{"formula": "bare β-Ga2O3(010)", "case": "surface O atom (bonded to Ga, and to C of the adsorbate; 0.2 Å above the adsorbate-free surface's top heavy atom) beside intact adsorbed acetylacetone (enol), coverage 0.73 per nm²", "xc": "r²SCAN+rVV10", "remark": "the surface is metastable, as it has a lower form; at best metastable, as a reacted form is lower; a bond of the surface opens", "O–Ga bond length [Å]": 1.83, "substrate–adsorbate bond distance d(O–C) [Å]": 1.42}